Simulation summary

InYN$_{2}$ in P4/mmm
functional: DFT-PBEsol
C$_{44}$: 107.7 GPa

GaLuO$_{3}$ in P6$_{3}$cm
functional: SevenNet-l3i5 (machine-learned potential)
C$_{44}$: 104.1 GPa
ν$_{VRH}$: 0.300
aggregate compressional wave velocity V$_{P}$: 5.843 km/s
aggregate shear-wave velocity V$_{S}$: 3.125 km/s
θ$_{D}$^el: 453.3 K

MnCdSSe in R3m
functional: SevenNet-0 (machine-learned potential)
C$_{44}$: 21.83 GPa

GaNiV$_{2}$N in P4/mmm
functional: PET-OMat-S (machine-learned potential)
C$_{44}$: 90.05 GPa